Computed values

## NH3(ads) → NH2(ads) + H(ads) on Rh(111) at a CH2CHCH2 precoverage of 3.0 nm⁻², 1.01 nm² cell
r²SCAN+rVV10//rev-vdW-DF2 results
remark: the same calculation in rev-vdW-DF2 missed its lab check on clean surfaces' barriers; the slab's lower magnetic state isn't used
forward activation barrier from the adsorbed reactant: 1.29 eV
transition-state energy relative to the separately adsorbed products: 1.36 eV
apparent activation barrier, referenced to the gas-phase reactant: 0.36 eV
TS energy shift, covered minus clean surface, gas-referenced: 0.24 eV

## thermal ALD of Ni2Si on Ni-terminated δ-Ni2Si(100) (axes b < a < c) from Ni(tmeda)Cl2, then SiH2I2, doses: 10 Pa for 2 s then 100 Pa for 10 s, with 5 s purges, tmeda: tetramethylethylenediamine
a mean-field microkinetic model on rev-vdW-DF2 (worse than guessing on published processes) results
remark: this model missed its lab check; growth from the precursor alone may be false; the model has no sink for the precursor's carbon, so any that stays limits growth; some by-products' volatility is assumed; saturation is unsure, as dense layers rebuild the surface; by-products leave only because the model's crowding weakens their binding; self-limited growth, off the film's composition; the amount may depend on the film's assumed reach
net growth per cycle of nickel at a deposition temperature of 100 °C: 21 atoms/nm²
net growth per cycle of silicon at a deposition temperature of 100 °C: 41 atoms/nm²
net growth per cycle of nickel at a deposition temperature of 200 °C: 28 atoms/nm²
net growth per cycle of silicon at a deposition temperature of 200 °C: 56 atoms/nm²

## gas-phase reaction GeCl3(NiPr2) → GeCl3 + NiPr2
PBE0-D3(BJ) results
Ge-N internuclear distance to the outgoing ligand in the undissociated reactant: 1.789 Å
total Mayer-Wiberg bond order to the leaving ligand: 0.92
k_rel (relaxed force constant) of the bond undergoing dissociation: 373 N/m
total Bader charge of the departing ligand in the reactant complex: -0.42 e
bond snapping energy (electronic, unrelaxed fragments): 315 kJ mol⁻¹

## F at the Σ5 (310)[001] symmetric tilt grain boundary of Ir (fcc), substituting for Ir, 1.07 solute atoms per nm²
r²SCAN + Landauer transport results
remark: this method missed its lab check on pure metals' clean boundaries; may not be converged
Δγ_GB (specific resistance change from the clean GB): 0.008 fΩ m²
area-specific resistance: 0.798 fΩ m²
average probability of electron reflection: 62.0 %
area-normalized Landauer conductance: 0.7772 ×10¹⁵ S/m²